Ti4Fe2As3 in Amm2, (010) facet, t_film = 22.1 Å by PBEsol → magnetization M 0.30 Bohr magnetons per atom
Mo2Ir3Co3 in Amm2 by PBEsol → magnetization M 0.20 Bohr magnetons per atom
Ag3MnF7 in Cm, (010) surface, 3.5 Å film by HSE06 → magnetization M 0.27 Bohr magnetons per atom
O′3-type Na3SbCo2O6 by PBEsol → magnetization M 0.50 Bohr magnetons per atom